Calculated properties

CaZn10In (Pmmm) was studied in r2SCAN, where its mean Bader charge (Ca) equals 1.36 e, its mean Bader charge (Zn) equals -0.16 e and its mean Bader charge (In) equals 0.22 e.

Within r2SCAN, Sc4IrCu3 (R-3m) is found to have a states at the Fermi level of 0.70 per eV per atom.

Y5Ag2Si2 (Cmce) was studied in r2SCAN, where its reflectance (450 nm) equals 46 %, its reflectance (550 nm) equals 45 %, its reflectance (633 nm) equals 50 % and its reflectance (650 nm) equals 50 %.

Within r2SCAN, GaP3O9 (Cc) is found to have a bulk modulus of 70 GPa.